TaN(001)/a-Al2O3/TaN(001) stack with 4.8 extra O atoms per nm², O atom (bonded to 4 Al at 1.87 to 2.01 Å; 3.8 Å into the amorphous Al2O3 from the electrode's outer plane) in a stack by r2SCAN ΔSCF (remark: atoms' shifts narrowly missed their lab check; one small model of the interface; the stack has a lower, rebuilt form; the shift's zero is unsure by a few tenths of an eV) -> O 1s binding energy shift relative to the average in amorphous Al2O3 at 3 to 5.5 Å from the metal 1.42 eV
dissociative electron attachment to gas-phase ZrCl2(OH)2 forming OH⁻ and ZrCl2(OH) by B2GP-PLYP-D3(BJ)//ωB97X-D3(BJ) (remark: not checked against measurements) -> thermodynamic threshold energy at 0 K 3.68 eV
reaction Ti(N(CH3)2)4* → Ti(N(CH3)2)3* + N(CH3)2* on Si-terminated C54-TiSi2(111) precovered with 8.8 Cl per nm², 1.82 nm² cell by optB88-vdW//rev-vdW-DF2 (remark: the same calculation in rev-vdW-DF2 missed its lab check on clean surfaces' barriers; the surface itself rearranges; an adsorbed state may be short-lived; only a state on top of the layer, and a chemisorbed one may have been missed; the layer rearranges into a higher form than its reference, and a lower one may exist; may include a further rebuilding of the surface; only an estimate, as no saddle converged) -> activation energy from the adsorbed reactant 0.65 eV
aqueous-phase H2O2 oxidation of the Ge-H bond in the GeH(GeH3)2-H cluster model of Ge, 1 further explicit water, etchant at 1 mol/L, one-step oxidation by ωB97M-V/C-PCM//B3LYP-D4 (remark: this method missed its lab check; the change with temperature is unreliable; B3LYP-D4 and ωB97M-V disagree, so the saddle may be misplaced; probably too high, as this functional overestimates saddles with a long O-O bond; ωB97M-V's barriers for Ge and SiGe are far above those from measured etch rates) -> per-bond log10 TST rate (rate in s⁻¹) for 1 M etchant at T = 80 °C -14.4
Si-I, C_Si–Ni_i complex, charge 0, atom: C with 4 Si at 2.00 to 2.02 Å, part of the defect by PBEsol ΔSCF on r2SCAN geometries (remark: such values missed their lab check; one k-point can split like atoms by about 0.3 eV) -> ΔEB(C 1s) relative to C_Si (q = 0) -0.13 eV
gas-phase DI process e⁻ + TaF5(AsH3) → 2e⁻ + TaF5⁺ + AsH3 by r2SCAN-D4//ωB97X-D3(BJ) (remark: not checked against measurements) -> thermodynamic threshold energy at 0 K 13.74 eV
ferroelectric ZrO2 (space group Pca2_1) with yttrium on 12.5% of the cation sites filling contiguous a-normal cation layers in succession and compensated by vacancies on 3.12% of the oxygen sites, stress-free, Zr28Y4O62 cell, single domain, axis 1 the long one and 3 along the polarization as counted from fluorite by r2SCAN+rVV10 (remark: not checked against measurements; the polar phase is strongly distorted) -> stiffness coefficient C11 331 GPa, stiffness coefficient C22 398 GPa, stiffness coefficient C33 384 GPa, stiffness coefficient C23 127 GPa, stiffness coefficient C13 106 GPa, stiffness coefficient C12 125 GPa
gas-phase reaction SbCl2(NEt2) → SbCl2 + NEt2 by PBE0-D3(BJ) (remark: not checked against measurements) -> bond strength as the dissociation enthalpy at T = 298 K 221.9 kJ mol⁻¹, ΔrS(298 K, 1 bar) 180 J/(mol K)
the reaction Mo((CH3)3CN)2Cl2* + O* → Mo(CH3C(CH2)(CH3)N)((CH3)3CN)Cl2* + OH* on Mo(110) by optB88-vdW//rev-vdW-DF2 (remark: the same calculation in rev-vdW-DF2 missed its lab check) -> activation energy Ea (reference: reactants adsorbed separately) 1.50 eV
Ag3Sn (Pmmn), slip by [010] on (001), between atomic planes 1.70 Å apart, axes b < c < a by PBEsol on r2SCAN geometries (remark: not checked against measurements) -> unstable stacking fault energy γ_usf with relaxation only normal to the slip plane 868 mJ/m²
surface reaction SiHOC(CH3)(CHC(CH3)(O))_ads → acac_ads + SiH_ads on Ir(211), acac: acetylacetonate by harmonic transition-state theory on optB88-vdW//rev-vdW-DF2 (remark: the same calculation in rev-vdW-DF2 missed its lab check on barriers) -> log10(k1/s⁻¹), forward step, T = 200 °C 7.4, log10(k1/s⁻¹), forward step, T = 300 °C 8.4, log10(k1/s⁻¹), forward step, T = 400 °C 9.2, log10 of the site-normalized backward rate constant in s⁻¹ at unit coverages, 300 °C 4.1
hydroxylated m-HfO2(-111) with terminal and bridging OH coverages of 2.3 and 2.3 nm⁻², N atom (in C4H13HfN2; bonded to 2 C and Hf) of the adsorbed product of the step O-Hf(NMe2)3* → O-HfH(NMe2)2* + MeN=CH2 (earlier: Hf(NMe2)4 binds at O-H and loses NMe2 as HNMe2), coverage 0.76 per nm² by HSE06 ΔSCF on r2SCAN+rVV10 geometries (remark: not checked against measurements; the product may have lower forms) -> N 1s core-electron binding energy shift (ΔCEBE) relative to N coordinated by 2 C and one Hf in the free TDMAH molecule -0.27 eV
a-In–Ga–Zn–O with cation ratio In:Ga:Zn = 3:1:2, O atom (bonded to 3 In and 1 Ga; 3.29 Å from the defect) at an O vacancy holding two H (charge 0; as two H on metals; the missing O was bonded to 2 In, 1 Ga and 1 Zn; nearest metals In at 2.1 Å, In at 2.1 Å, Ga at 2.3 Å, Zn at 2.8 Å and Ga at 3.3 Å) by r²SCAN (remark: not checked against measurements; a learned potential made the glass; includes a lasting rearrangement of the glass; with the core hole its sign may differ) -> initial-state O 1s core-level binding energy shift relative to the O average in the defect-free film 0.34 eV, initial-state O 1s core-level binding energy shift relative to the same atom in the defect-free structure -0.12 eV
InGaZnO4 in a low-density amorphous state at 5.53 g/cm³, O atom (bonded to 1 In and 2 Ga at 1.81 to 2.15 Å), defect-free, quenched sample 7 by r2SCAN with semicore states (remark: such values missed their lab check; a learned potential made the glass) -> oxygen-17 quadrupolar coupling C_Q 5.49 MHz
a-In–Ga–Zn–O with cation ratio In:Ga:Zn = 5:1:6, O atom (bonded to 1 In, 1 Ga and 1 Zn; 2.60 Å from the defect) at an O vacancy holding one H (charge +1; as H on metal; the missing O was bonded to 1 In, 1 Ga and 1 Zn; nearest metals Ga at 1.8 Å, In at 2.0 Å, Zn at 2.8 Å, In at 3.4 Å and Zn at 3.7 Å) by LAK on r2SCAN geometries (remark: such values missed their lab check; a learned potential made the glass) -> oxygen-17 quadrupolar coupling C_Q 4.57 MHz
perovskite BaTiO3, (111) film clamped to the lattice of SrRuO3, space group R3m, pseudocubic axes a ≤ b ≤ c, single domain at 0 K and fixed strain by r2SCAN+rVV10 with PBEsol's Born charges and ε∞ (remark: this method missed its lab check; the cell is polar, so this may be a frozen ferroelectric's response; r2SCAN+rVV10 missed a lab check of how strain shifts anatase's soft mode) -> induced out-of-plane polarisation at a field of 1 MV/cm, in the softer sense 5.11 μC/cm2, capacitive energy density at 1 MV/cm (E ⊥ film plane, softer bias direction) 2.72 J/cm³
monoclinic (P21/c) Hf0.5Zr0.5O2 with Ta on 6.25% of the cation sites and N on 3.12% of the anion sites, stress-free, one quasi-random Hf15Zr15Ta2O62N2 cell by r2SCAN+rVV10 -> average Bader charge of Ta 2.95 e, average Bader charge of Hf 2.72 e, average Bader charge of Zr 2.67 e, average Bader charge of O -1.35 e, average Bader charge of N -1.67 e
substitutional F on the O site in amorphous In-Ga-O (In:Ga = 1:5), at an O site originally bonded to Ga at 1.85 Å, Ga at 1.86 Å, In at 2.18 Å by HSE06 (relaxed in HSE06) (remark: a learned potential made the glass; not checked against measurements; one site in one model) -> energy change on filling the oxygen vacancy from ½F2 (charge 0 before and +1 after, Fermi level at the conduction band edge, negative if favourable) -3.86 eV, energy change on filling the oxygen vacancy from ½F2 (charge +2 before and +1 after, Fermi level at the conduction band edge, negative if favourable) -5.69 eV
Sb in place of one Al atom 1.1 Å below the Al-terminated Al3Ti(110) surface by r2SCAN+rVV10 on rescaled rev-vdW-DF2 geometries (remark: the same calculation in rev-vdW-DF2 missed its lab check on pure metals) -> E_form(Sb_Al) with respect to SbH3(g) − 3/2 H2(g) and solid Al -1.43 eV, energy of segregation from the corresponding site 4.0 Å deep to this site (negative if favorable) -0.62 eV
perovskite cell of 4 SrTiO3 units with co-substitution of 1 Sr by La and 1 Ti by Al, lowest arrangement found, (001) film at -1% biaxial strain, space group P2, pseudocubic axes a ≤ b by r2SCAN+rVV10 (remark: this method missed its lab check; for one orientation of the dopants; r2SCAN+rVV10 missed a lab check of how strain shifts anatase's soft mode; omits the quantum motion that keeps real SrTiO3 non-polar) -> soft TO mode frequency for E ∥ a 98 1/cm, soft TO mode frequency for E ∥ b 60 1/cm, soft-mode wavenumber along c 150 1/cm, ratio of the soft-mode dielectric strength to the ionic permittivity along a 0.16, ratio of the soft-mode dielectric strength to the ionic permittivity along b 0.12, fraction of the c-axis ionic permittivity due to the soft mode 0.28
RuO(CH2CHCHCH2)* → Ru(CH2CHCHCH2)* + O* on Ru(10-11) by optB88-vdW//rev-vdW-DF2 (remark: the same calculation in rev-vdW-DF2 missed its lab check) -> activation energy from the adsorbed reactant 0.28 eV
one Na atom on free-standing pristine monolayer GaSe, where it lands, in a periodic sheet of 64 atoms by HSE06+rVV10 on r2SCAN+rVV10 geometries (remark: the spin state depends on the k-mesh) -> ε_HOMO relative to E_vac on the atom's side -3.03 eV, lowest unoccupied molecular orbital (LUMO) energy with respect to the vacuum on the atom's side of the sheet -2.75 eV
a free-standing (101) film of 6 cation layers cut from polar orthorhombic (Pca21) ZrO2, polar axis c, with 1 × (F⁻ added on the positive face and O replaced by F on the negative face) per 37 Å² cell by one-shot HSE06 on r2SCAN+rVV10 orbitals and geometries (remark: not checked against measurements; the k-mesh can miss a band edge) -> electron affinity (EA) based on the bulk conduction band edge, on the face with positive polarisation charge 2.08 eV, EA (bulk band edge, negative polar face) 2.86 eV
zinc-blende InP (F-43m), Pd on In's site, with the pure elements as reservoirs by r2SCAN+rVV10 with HSE06 band edges (remark: not checked against measurements) -> ΔHf (EF = E_VBM + Eg/2) 2.16 eV, stable charge state q at midgap EF 0.00 e
fluorosilicate glass (SiOF) with 7% F (modelled as Si36F8O68), reaction Si-O + H2O → Si-OH + H-O of one molecule with one Si-O bond, at one 1.62 Å bond picked as typical, with the attacked Si bonded to 4 O, and the leaving O to 2 Si at an angle of 135° to the bond by r2SCAN+rVV10 (remark: this method missed its lab check on reaction energies; the glass is a bond-switching model) -> reaction energy relative to the gas-phase molecule and the pristine glass (negative = exothermic) 0.32 eV
dissociative ionization of gaseous SiH3(NC4H8) into SiH2(NC4H8) + H⁺ + 2 e⁻ by electron impact, ligand: pyrrolidino by B2GP-PLYP-D3(BJ)//ωB97X-D3(BJ) (remark: not checked against measurements) -> thermodynamic threshold energy at 0 K 17.26 eV
AlN (wurtzite), Y content 16.7% of cation sites, (0001) film at -3% biaxial strain, one quasi-random Al40Y8N48 cell, single domain by LDA (remark: not checked against measurements) -> piezoelectric coefficient e33 1.27 C m⁻², piezoelectric coefficient e31 -0.88 C m⁻², piezoelectric coefficient e15 -0.71 C m⁻², effective thin-film piezoelectric coefficient e31,f -1.37 C m⁻²
a-Al2O3 with an OH site density of 7.2 sites/nm², bis(tert-butylimido)bis(dimethylamido)molybdenum adsorbed, 2.22 nm² cell by r2SCAN+rVV10 (remark: includes a surface proton's move; one patch of a glass that a learned potential made; the slab has a lower form) -> change in surface dipole moment per simulation cell upon adsorption (positive when its positive end faces outward) 0.87 e Å, ΔE_ZPE of adsorption 0.13 eV, harmonic ΔS of adsorption at 250 °C and 1 bar -320 J/(mol K)
gaseous Cr(PF3), name: (trifluorophosphine)chromium by ωB97M-V//ωB97X-D3(BJ) -> Cr 4s character of the orbital vacated on vertical ionization 77 %, P 3s character of the orbital vacated on vertical ionization 9 %, Cr 3d character of the orbital vacated on vertical ionization 5 %, vacated-MO fraction outside the free atoms' occupied AO shells (vertical ionization) 7 %, root-mean-square orbital radius r_rms of the electron removed by vertical ionization 2.0 angstrom
gas-phase dissociative electron attachment e⁻ + ZrCl2(OiPr) → ZrCl(OiPr)⁻ + Cl by PBE0-D3(BJ)//ωB97X-D3(BJ) (remark: not checked against measurements) -> thermodynamic threshold energy at 0 K 4.46 eV
Hf(OEt)4 adsorbed on 4H-SiC(0001), with one OH on each top Si atom, coverage 0.56 per nm², reacted: HfC8H21O4 (with H from the surface, on O) by r2SCAN+rVV10 (remark: not checked against measurements; an idealized termination; counts from the monomer, though the vapour can be largely dimers; other products may be lower) -> reactive adsorption energy from the gas (negative if exothermic) -1.98 eV
Zn(OH)(H2O)2-OIn(OH)2(H2O) + OH⁻ reaction in water (Zn-O cleavage, cluster model of In, Ga, Zn or Sn oxide, e.g. IGZO, ITO), 3 further explicit waters, etchant at 1 mol/L, hydrolysis by r2SCAN-D4/SMD//B3LYP-D4 (remark: this method missed its lab check; includes the metal's uptake of water; the metal may hold too few waters; forms with a further bridge, which can be much lower, were left out) -> ΔGRC relative to isolated reactants (T = 25 °C) -49.6 kJ mol⁻¹, G(TS) − ΣG(isolated reactants) for Zn–O bond cleavage at 25 °C 1.0 kJ mol⁻¹, ΔG of the product complex vs. separated reactants (25 °C) -25.8 kJ mol⁻¹